crystal & case & method & remark & reaction energy (from the separated reactants to the product) [eV] \\
\hline
bare α-quartz SiO2(0001), closed by siloxane bridges & reaction H2 → H* + H* (dissociative adsorption), 1.44 nm² cell & rev-vdW-DF2//r2SCAN+rVV10 & not checked against measurements; another bond may react more easily; may be largely strain & 2.39 \\